Calculated properties

compound & space group & functional & lowest zone-centre optic mode frequency (negative when imaginary) [1/cm] \\
\hline
Sr8N4O & F-43m & PBEsol & 81.80 \\